Computed values

Ca3SiO in Pnma, +1% biaxial strain in the (010) plane, other dimensions held by DFT-r2SCAN → elastic strain energy 1.849 meV/atom, ⟨σ∥⟩ (tension positive) 1.557 GPa